Within PBE0-D3(BJ), the gas-phase reaction ReCp(CO)2(thf) → ReCp(CO)(thf) + CO (thf: tetrahydrofuran) is found to have a Re-C bond length to the leaving ligand in the reactant of 1.884 angstrom, a total Mayer-Wiberg bond order to the leaving ligand of 1.30, a relaxed force constant (1/compliance constant) of the scissile bond of 414 N/m, a total Bader charge of the departing ligand in the reactant complex of -0.43 e and an electronic bond dissociation energy without fragment relaxation of 356 kJ mol⁻¹.
Within PBE0-D3(BJ), the gas-phase reaction ReMe(CO)5 → Re(CO)5 + Me is found to have a Re-C bond length to the leaving ligand in the reactant of 2.273 angstrom, a total Mayer-Wiberg bond order to the leaving ligand of 0.52, a relaxed force constant (1/compliance constant) of the scissile bond of 163 N/m, a total Bader charge of the departing ligand in the reactant complex of -0.33 e and an electronic bond dissociation energy without fragment relaxation of 279 kJ mol⁻¹.